Calculated properties

According to ωB97X-D3(BJ), the gas-phase proton-transfer reaction WO₂Cl₂ + CH₃SH → WO₂(CH₃S)Cl + HCl has a reacting W-Cl bond length in reactant 1 of 2.25 Å, a Mayer bond order of the reacting W-Cl bond in the first reactant of 1.09, a Hirshfeld charge of W in the first reactant of 0.78 e, a reacting H-S bond distance in reactant 2 of 1.34 Å and a H-S Mayer BO (reacting bond, reactant 2) of 0.98.